DFT results

AlAs4Ga3 [#156], neutral Al-on-Ga antisite defect (Al_Ga) (site 3 of 6), supercell size: 48 atoms; GW (G₀W₀@r²SCAN); theoretical widest gap near the Fermi level 1.645 eV; theoretical gap between filled and empty levels 1.645 eV; vs experimental value: Ga0.75Al0.25As (alloy, F-43m): band gap 1.81 eV (film, 300 K, direct, reflectivity)
tin(II) sulfide [#83], Se substituting for S (Se_S) (site 1 of 2), 1 in every 16 substituted; SevenNet-l3i5 (machine-learned potential) (remark: doubtful: it includes the strain energy of another functional's geometry); substitution energy 0.02 eV
Hf3Zr5N8 [P-1], S substituting for N (site 2 of 4), 1 in 16; r²SCAN; lattice constant a 3.255 Å; lattice constant b 5.662 Å; lattice constant c 10.80 Å; mean distance from the doped site to its 6 nearest neighbours 2.494 Å; change in volume per atom 3.060 %
Cd2S2Te3Zn3 [#160], neutral native Zn interstitial (Zn_i), supercell size: 30 atoms; HSE; theoretical widest gap near the Fermi level 1.429 eV; theoretical gap between filled and empty levels 1.429 eV
AgTi3 (100) [#129], 7.2-Å-thick slab; GGA-PBEsol (remark: doubtful: the cells may differ in a second way, such as a distortion that only some of them made, so their differences needn't come from the stated change); surface energy 1.95 J/m²
Ca2GeIn2Sr (010) [#63], 5.8-Å-thick slab; HISS; theoretical band gap 0.00 eV
Mg2Sc3GaO8 [Cm], neutral Ga-on-Sc antisite (site 1 of 3), 28-atom cell; r²SCAN; mean outward shift of the defect site's first shell of neighbours -0.074 Å; largest shift of a host atom 0.090 Å
Ni13V2 (010) [#2], 11.4-Å-thick slab; HSE; density of states within about 0.2 eV of the Fermi level 0.595 states/eV per atom